DFT results

Q: What does r2SCAN give for CaSnP2Se6 (Pc)?
A: The ΔHf is -0.67 eV/atom.